DFT results

DFT (PBEsol) gives Si6C5Ge (space group Cm, no. 8) (-0.8% uniaxial strain along [001]) an a-axis length of 14.22 Å, a lattice parameter b of 3.124 Å, a lattice parameter c of 6.438 Å, a volumetric mass density of 3.591 g/cm^3, a mean nearest-neighbour distance of 1.922 Å and a shortest center-to-vertex distance in the C coordination polyhedron of 1.874 Å. RPBE predicts that Li2AgSn (space group Fm-3m) has a wavenumber of the lowest-lying optical phonon at the Brillouin zone centre (negative if imaginary) of 80.71 1/cm.